DFT results

crystal; symmetry; case; theory; E_surf [J/m²]
U2Ru2Sn; P4/mbm; (111) surface; r²SCAN; 1.21
Na2SnBi; No. 123; (211) facet; r²SCAN+rVV10; 0.42
KInTe2; No. 140; (110) facet; r²SCAN; 0.20
HgInAlSe4; I-4; (102) surface; r²SCAN+rVV10; 0.59
Lu15GaO16Se8; Cm; (130) surface; r²SCAN; 0.85
In3PSe2S; No. 8; (100) facet; r²SCAN+rVV10; 0.56
TiW; Fd-3m; (331) surface; r²SCAN; 2.55
BaHf(BO3)2; R-3; (10-14) surface; r²SCAN; 0.80
Ag2In2GeSe6; Cc; (111) surface; r²SCAN; 0.32
TlAgS; Pnma; (210) surface; r²SCAN; 0.29
Ba2AlGe2; No. 12; (11-1) facet; r²SCAN; 0.21
Sb4As2Se3; No. 12; (20-1) facet; r²SCAN+rVV10; 0.30
SrCaSn; Pnma; (101) surface; r²SCAN; 0.69
Cs3Hg4; No. 12; (001) facet; r²SCAN+rVV10; 0.18
Cr3Si-type triniobium aluminide; -; (100) facet; r²SCAN; 2.23
Na2SiP2; No. 72; (010) facet; r²SCAN; 0.34